First-principles data

[DFT-PBEsol] Be3Zn3Se4Te2 (P3m1): average electron effective mass = 0.15 m_0
[r2SCAN0] C9H8BrNO (P-1), at 6 GPa: calculated Eg (direct) = 4.738 eV
[DFT-r2SCAN] Hf2Ni4ZnGa (P-3m1), +1.6% uniaxial strain along [1-100], other dimensions held: mean density of states in a window of roughly ±0.2 eV centred on EF = 0.618 states/eV per atom, strain energy per atom = 2.612 meV per atom, axial stress under uniaxial loading (tensile positive) = 3.938 GPa
[MACE-MPA-0 (machine-learned potential)] SrCaLa2Ag2S6 (Pm): B0 = 51 GPa
[DFT-r2SCAN] Co4Pt5Cu (P4/mmm): mean density of states in a window of roughly ±0.2 eV centred on EF = 0.714 states/eV per atom, DOS spin polarization near EF = -57.14 %, VRH shear modulus G = 94.40 GPa, modulus of elasticity (Hill average) = 248.9 GPa, elastic constant C11 = 442.8 GPa, elastic constant C12 = 92.54 GPa
[DFT-r2SCAN] SrCdGeSe4 (Ama2): calculated band gap = 1.87 eV; vs experimental value: band gap 1.9 eV (orthorhombic)
[DFT-HSE06] K2AgAuCl5F (Fmm2): calculated Eg (direct) = 1.794 eV
[DFT-PBEsol] V10MnCuSi4 (I-42m), at 10 GPa: calculated band gap = 0.00 eV